InP (100) (F4̄3m) grown on MgSiAs₂ (001) (I4̄2d), lattice match 2
functional: r2SCAN+rVV10
remark: not checked against measurements
Ev(film) - Ev(substrate): -0.05 eV

Pnma LaLuO3(100) on I4mm Pb2ZrTiO6(100) [perovskite (110)]
functional: r2SCAN+rVV10 with HSE06 band edges
Ev(film) - Ev(substrate): -0.70 eV
Ec(film) - Ec(substrate): 2.68 eV